DFT results

Crystal, Symmetry, Case, Functional, Result
ZrIr2In, I4/mmm, "(100) surface, 6.4 Å film", DFT-LDA, theoretical band gap 0.00 eV
orthorhombic Hf2MoPtSi2, "Pmn21, #31", -, PET-MAD-S 1.6 (machine-learned potential), bulk modulus 177 GPa